Calculated properties

Formula, Space group, Method, Average imaginary part of the interband relative permittivity (800–2500 nm)
Sc5Ru2, C2/c, r²SCAN, 38